First-principles data

According to MGGAC, BeHg3Te4 [P3m1] has a hole mass (harmonic mean over directions) of 0.228 m_e.